{"compound": "a-In–Ga–Zn–O with cation ratio In:Ga:Zn = 1:3:2", "system": "24 Zn atoms, undefected host, quenched structure no. 7", "method": "r²SCAN", "remark": "not checked against measurements; a learned potential made the glass", "SD over atoms of the Zn 1s chemical shift (initial state) [eV]": 0.30, "minimum minus mean Zn 1s binding energy in the initial-state approximation [eV]": -0.74, "most positive initial-state Zn 1s chemical shift from the average binding energy of these zinc atoms [eV]": 0.43}
{"compound": "amorphous InGaZnO4 with a low mass density of 5.53 g cm⁻³", "system": "24 Zn atoms, undefected host, quenched structure no. 2", "method": "r²SCAN", "remark": "not checked against measurements; a learned potential made the glass", "SD over atoms of the Zn 1s chemical shift (initial state) [eV]": 0.39, "minimum minus mean Zn 1s binding energy in the initial-state approximation [eV]": -0.72, "most positive initial-state Zn 1s chemical shift from the average binding energy of these zinc atoms [eV]": 1.05}
{"compound": "a-In–Ga–Zn–O with cation ratio In:Ga:Zn = 2:1:1", "system": "18 Zn atoms, undefected host, quenched structure no. 4", "method": "r²SCAN", "remark": "not checked against measurements; a learned potential made the glass", "SD over atoms of the Zn 1s chemical shift (initial state) [eV]": 0.20, "minimum minus mean Zn 1s binding energy in the initial-state approximation [eV]": -0.47, "most positive initial-state Zn 1s chemical shift from the average binding energy of these zinc atoms [eV]": 0.31}